| Crystal | Symmetry | Case | Method | Result |
|---|---|---|---|---|
| Ti2Ru3RhAl2 intermetallic | #123 | - | r2SCAN meta-GGA | density of states within about 0.2 eV of the Fermi level 0.302 states/eV per atom |
| NbWN2Cl2 | Cm | -1.2% biaxial strain in the (100) plane | PBE+D3(BJ) | density of states within about 0.2 eV of the Fermi level 0.319 states/eV per atom; energy relative to the unstrained cell 5.725 meV/atom; mean in-plane stress, positive in tension -4.904 GPa |